Calculated properties

When SrCaSn(100) covered by Sr2Ge(100) is calculated with r²SCAN+rVV10, the work of interfacial separation is 1.46 J/m^2, the shortest film–substrate distance is 3.12 Å and the interfacial dipole is -0.175 eV.

We ran r²SCAN+rVV10 on Os(0001) deposited on Sn-terminated 211 MAX-type Zr2SnC(0001) and found that its work of separation (WoS) is 3.75 J/m^2, its interfacial work of adhesion (bounded above by 2γ of the metal) is 3.75 J/m^2, its equilibrium contact angle is 88.3 degrees and its interfacial distance is 2.33 Å.

We ran r²SCAN+rVV10 on IrF3(0001) covered by MgCl2(0001) and found that its work of interfacial separation is 0.208 J/m^2, its shortest film–substrate distance is 2.40 Å and its interfacial dipole is -2.12 eV.

When rhombohedral Al2O3(01-12) covered by Ti(10-10), lattice match 2 is calculated with r²SCAN+rVV10 (remark: this method failed a lab check: work of separation), the work of interfacial separation is 2.54 J/m^2.

When Pm-3m SrTiO3(100) on Fm-3m LaP(100) is calculated with r²SCAN+rVV10, the work of interfacial separation is 0.968 J/m^2, the shortest film–substrate distance is 2.40 Å and the interfacial dipole is 0.133 eV.

We ran r²SCAN+rVV10 on Fm-3m CsF(100) on I4mm Pb2ZrTiO6(110) [perovskite (100)] and found that its work of interfacial separation is 1.58 J/m^2, its shortest film–substrate distance is 2.08 Å and its interfacial dipole is -2.06 eV.

We ran r²SCAN+rVV10 on YSi(010) covered by hexagonal Co(0001) and found that its work of interfacial separation is 2.41 J/m^2, its shortest film–substrate distance is 2.63 Å and its Φ(Co) − Φ(YSi) is 2.50 eV.

We ran r²SCAN+rVV10 on AlInP2(100) [zincblende (110)] covered by Pt(110) (remark: this method failed a lab check: work of separation) and found that its work of interfacial separation is 3.81 J/m^2.

We ran r²SCAN+rVV10 on hexagonal GaN(10-10) covered by NaF(100) and found that its work of interfacial separation is 0.692 J/m^2, its shortest film–substrate distance is 2.02 Å and its interfacial dipole is -2.70 eV.

When Fm-3m SrO(100) on P43212 ZnP2(001) is calculated with r²SCAN+rVV10, the work of interfacial separation is 0.793 J/m^2, the shortest film–substrate distance is 2.04 Å and the interfacial dipole is -2.49 eV.

When P63/mmc Ti2AlN(0001) on Fm-3m MgO(100), fit 2 is calculated with r²SCAN+rVV10 (remark: this method failed a lab check: work of separation), the work of interfacial separation is 0.855 J/m^2.

When CuGaO2(01-12) covered by AlGaAs2(100) [zincblende (110)] is calculated with r²SCAN+rVV10, the work of interfacial separation is 0.832 J/m^2, the shortest film–substrate distance is 1.84 Å and the interfacial dipole is 0.394 eV.

When Ta(110) deposited on fluorite-type ThO2(111) is calculated with r²SCAN+rVV10 (remark: this method failed a lab check: a work of adhesion's change between two substrates), the work of separation (WoS) is 1.57 J/m^2, the interfacial work of adhesion (bounded above by 2γ of the metal) is 1.57 J/m^2 and the equilibrium contact angle is 117 degrees.

We ran r²SCAN+rVV10 on rhombohedral Al2O3(01-12) covered by K2PtCl4(001) and found that its work of interfacial separation is 0.341 J/m^2, its shortest film–substrate distance is 2.50 Å and its interfacial dipole is -2.94 eV.

We ran r²SCAN+rVV10 on K2MgH4(001) covered by GaAs(100) and found that its work of interfacial separation is 0.649 J/m^2, its shortest film–substrate distance is 1.77 Å and its interfacial dipole is 3.18 eV.

We ran r²SCAN+rVV10 on CuBSe2(101) covered by GeS(001), lattice match 2 and found that its work of interfacial separation is 0.562 J/m^2, its shortest film–substrate distance is 2.26 Å and its interfacial dipole is -0.426 eV.

We ran r²SCAN+rVV10 on C2/m Nb6C5(021) on Fm-3m LiF(100) (remark: this method failed a lab check: work of separation) and found that its work of interfacial separation is 0.608 J/m^2.

We ran r²SCAN+rVV10 on Nb3Au(100) covered by ScS(100) and found that its work of interfacial separation is 2.12 J/m^2, its shortest film–substrate distance is 2.40 Å and its Φ(ScS) − Φ(Nb3Au) is -1.10 eV.

When LaBr3(10-10) covered by CaS(100), lattice match 2 is calculated with r²SCAN+rVV10, the work of interfacial separation is 0.215 J/m^2, the shortest film–substrate distance is 3.02 Å and the interfacial dipole is 0.135 eV.

We ran r²SCAN+rVV10 on F-43m ZnSe(110) on I23 Bi12SiO20(110) and found that its work of interfacial separation is 0.483 J/m^2, its shortest film–substrate distance is 1.92 Å and its interfacial dipole is 0.812 eV.

We ran r²SCAN+rVV10 on LaMg3(111) covered by TiC(100), lattice match 2 and found that its work of interfacial separation is 1.99 J/m^2, its shortest film–substrate distance is 2.16 Å and its Φ(TiC) − Φ(LaMg3) is 1.57 eV.

When cubic HfO2(110) covered by hexagonal GaN(11-20), lattice match 3 is calculated with r²SCAN+rVV10, the work of interfacial separation is 1.56 J/m^2, the shortest film–substrate distance is 1.83 Å and the interfacial dipole is 1.48 eV.

When NiSi2(110) covered by TiN(100) is calculated with r²SCAN+rVV10, the work of interfacial separation is 1.50 J/m^2, the shortest film–substrate distance is 2.72 Å and the Φ(TiN) − Φ(NiSi2) is -1.83 eV.

When trigonal Si3N4(10-10) covered by NaCl(100), lattice match 2 is calculated with r²SCAN+rVV10, the work of interfacial separation is 0.966 J/m^2, the shortest film–substrate distance is 2.10 Å and the interfacial dipole is -0.756 eV.